Calculated properties

When tetragonal SrNi$_{2}$Si$_{2}$N in I4/mmm is calculated with DFT (r2SCAN), the cell length a is 3.826 Å and the unit-cell edge length c is 11.83 Å.

We ran SevenNet-0 (machine-learned potential) on a neutral Bi-on-Au antisite in CaAuBi2 in P4/nmm (32-atom cell, from the pure elements) and found that its E$_{f}$ is 0.57 eV.